We ran HSE on IrNi3Cu2 in P-3m1 and found that its density of states within about 0.4 eV of the Fermi level is 0.292 states/eV per atom, its spin polarisation near the Fermi level is -42.59 % and its largest spin moment on one atom is 1.176 μB.

When CuAu-I ordered GaInAs2 is calculated with r²SCAN, the theoretical smallest direct gap is 0.285 eV. In experiments on Ga0.5In0.5As (alloy, F-43m), the band gap is 0.81 eV.

We ran r²SCAN+SOC on tetragonal In2CuSbSe2 in I-4m2 and found that its volume is 27.9 Å³ per atom.

We ran GGA-PBEsol on tetragonal Cr4Nb5 in I4/mmm and found that its density of states within about 0.2 eV of the Fermi level is 0.793 states/eV per atom.